Calculated properties

* Co₂SiTcW₂ [Cmcm]: r2SCAN calculated band gap 0.00 eV
* Co₅LuPt₄ [I4/mmm]: r2SCAN energy above competing phases 43 meV/atom, states at Fermi level 0.51 per eV per atom
* AuLi₅O₄ [C2/m]: PBE volume 10.5 Å³/atom
* NiO₃V [P-1]: r2SCAN+U magnetisation 0.00 T
* BPbY₃ [Pm-3m]: r2SCAN shear modulus 53.9 GPa, Young's modulus 127 GPa
* MnO₇P₂Rb₂ [Cm]: r2SCAN+U energy of formation -2.49 eV/atom
* RbTiBr3 [P63/mmc]: r2SCAN+rVV10 largest atomic moment 1.44 μB, magnetisation 0.00 T
* La₂O₇Th₂ [P-4m2]: r2SCAN net moment 0.00 μB/atom
* BaF₅La [C2/c]: r2SCAN+rVV10 energy of formation -4.39 eV/atom
* AsO₄Pr [I4₁/a]: r2SCAN volume 13.0 Å³/atom
* LiMnSb [P4/nmm]: r2SCAN+rVV10 volume 20.6 Å³/atom
* Al₄Co₂Pt [P4/mmm]: PBE net moment 0.11 μB/atom